Simulation summary

r2SCAN with spin–orbit coupling run on Ca₆AlN₅ [P6₃/mcm], electrons in the conduction band (remark: The undoped crystal's own electrons and holes change the coefficient by 10 μV/K or more up to 10¹⁸ per cm³ at 900 K, and the second set's often at heavier doping and lower temperature too. Those values hang on the gap, and on giving electrons and holes the same relaxation time. r2SCAN usually makes a gap too narrow. HSE06 gives these bands a gap of 1.50 eV) finished: Seebeck coefficient α for a doping density of 1e+18/cm³ at 900 K = -480 μV/K, Seebeck coefficient α for a doping density of 1e+19/cm³ at 900 K = -326 μV/K, Seebeck coefficient α for a doping density of 1e+20/cm³ at 900 K = -151 μV/K